{"formula": "Al2HgSiAs4", "sg": "I-4", "xc": "r2SCAN+rVV10", "modulus of rigidity [GPa]": 39, "modulus of elasticity [GPa]": 100}
{"formula": "NbHgHS2", "sg": "P-6m2", "xc": "r2SCAN+rVV10", "modulus of rigidity [GPa]": 24, "modulus of elasticity [GPa]": 61}
{"formula": "TaRuOsIn", "sg": "F-43m", "xc": "r2SCAN+rVV10", "modulus of rigidity [GPa]": 134, "modulus of elasticity [GPa]": 345}
{"formula": "LaBO3", "sg": "Pmma", "xc": "DFT (r2SCAN)", "modulus of rigidity [GPa]": 52, "modulus of elasticity [GPa]": 136}
{"formula": "Sn2Ba3O5S2", "sg": "P4/mmm", "xc": "r2SCAN+rVV10", "modulus of rigidity [GPa]": 53, "modulus of elasticity [GPa]": 133}
{"formula": "ordered Cs0.5Na0.5SnSb", "sg": "P3m1", "xc": "r2SCAN+rVV10", "modulus of rigidity [GPa]": 15, "modulus of elasticity [GPa]": 38}
{"formula": "SnCo4Hf4Sb3", "sg": "P-43m", "xc": "DFT (r2SCAN)", "modulus of rigidity [GPa]": 69, "modulus of elasticity [GPa]": 181}
{"formula": "Fe2RaAs2", "sg": "I4/mmm", "xc": "DFT (r2SCAN)", "modulus of rigidity [GPa]": 36, "modulus of elasticity [GPa]": 91}
{"formula": "RhO2", "sg": "I4/m", "xc": "r2SCAN+rVV10", "modulus of rigidity [GPa]": 33, "modulus of elasticity [GPa]": 92}
{"formula": "PtPdBe6Te8", "sg": "Pmm2", "xc": "r2SCAN+rVV10", "modulus of rigidity [GPa]": 22, "modulus of elasticity [GPa]": 59}
{"formula": "SnCdK2", "sg": "Cmcm", "xc": "DFT (r2SCAN)", "modulus of rigidity [GPa]": 9, "modulus of elasticity [GPa]": 23}
{"formula": "LaO3", "sg": "Cmcm", "xc": "DFT (r2SCAN)", "modulus of rigidity [GPa]": 38, "modulus of elasticity [GPa]": 101}
{"formula": "Mg11Pb2Ba4F34", "sg": "P-1", "xc": "DFT (r2SCAN)", "modulus of rigidity [GPa]": 38, "modulus of elasticity [GPa]": 95}
{"formula": "Mo3C2H", "sg": "Immm", "xc": "DFT (r2SCAN)", "modulus of rigidity [GPa]": 176, "modulus of elasticity [GPa]": 440}
{"formula": "TiV2O7", "sg": "C2", "xc": "r2SCAN+U", "modulus of rigidity [GPa]": 43, "modulus of elasticity [GPa]": 102}
{"formula": "Au2SrGe2", "sg": "I4/mmm", "xc": "DFT (r2SCAN)", "modulus of rigidity [GPa]": 29.2, "modulus of elasticity [GPa]": 78}
{"formula": "goethite (FeO2H)", "xc": "r2SCAN+rVV10", "modulus of rigidity [GPa]": 69, "modulus of elasticity [GPa]": 176}
{"formula": "Sc2NF3", "sg": "R-3m", "xc": "DFT (r2SCAN)", "modulus of rigidity [GPa]": 40, "modulus of elasticity [GPa]": 110}
{"formula": "Mo2VCa2RbCs2O12", "sg": "C2/c", "xc": "DFT (r2SCAN)", "modulus of rigidity [GPa]": 24, "modulus of elasticity [GPa]": 61}
{"formula": "Ca2NiS", "sg": "Cmcm", "xc": "DFT (r2SCAN)", "modulus of rigidity [GPa]": 32, "modulus of elasticity [GPa]": 79}
{"formula": "LaNaO2", "sg": "I41/amd", "xc": "r2SCAN+rVV10", "modulus of rigidity [GPa]": 34, "modulus of elasticity [GPa]": 91}
{"formula": "Pd2MnF6", "sg": "C2/m", "xc": "r2SCAN+U", "modulus of rigidity [GPa]": 19.1, "modulus of elasticity [GPa]": 49.8}
{"formula": "As2O2S", "sg": "P1", "xc": "r2SCAN+rVV10", "modulus of rigidity [GPa]": 7, "modulus of elasticity [GPa]": 18}
{"formula": "InBaLiNaKTe3", "sg": "P3m1", "xc": "DFT (r2SCAN)", "modulus of rigidity [GPa]": 8, "modulus of elasticity [GPa]": 21}
{"formula": "InGa3N4", "sg": "P-43m", "xc": "r2SCAN+rVV10", "modulus of rigidity [GPa]": 91, "modulus of elasticity [GPa]": 235}
{"formula": "Be3Ni2Co", "sg": "P-3m1", "xc": "DFT (r2SCAN)", "modulus of rigidity [GPa]": 140, "modulus of elasticity [GPa]": 343}
{"formula": "LiNiCrP2O8", "sg": "Pmn21", "xc": "r2SCAN+U", "modulus of rigidity [GPa]": 81, "modulus of elasticity [GPa]": 200}
{"formula": "Mo2Si5", "sg": "I4/mmm", "xc": "DFT (PBEsol)", "modulus of rigidity [GPa]": 47, "modulus of elasticity [GPa]": 132}
{"formula": "Mo3Te3I", "sg": "R-3", "xc": "DFT (r2SCAN)", "modulus of rigidity [GPa]": 16, "modulus of elasticity [GPa]": 42}
{"formula": "Tc5Ti2Ge2", "sg": "P3m1", "xc": "DFT (PBEsol)", "modulus of rigidity [GPa]": 93, "modulus of elasticity [GPa]": 248}
{"formula": "OsRuRe8", "sg": "Amm2", "xc": "DFT (r2SCAN)", "modulus of rigidity [GPa]": 198, "modulus of elasticity [GPa]": 509}
{"formula": "Nb2AlGdO6", "sg": "Ima2", "xc": "DFT (r2SCAN)", "modulus of rigidity [GPa]": 78, "modulus of elasticity [GPa]": 202}